Calculated properties

hybrid DFT (HSE06) run on Cd₄SSe₂Te in P4/mmm, pressure: 4.5 GPa finished: calculated E_g = 0.00 eV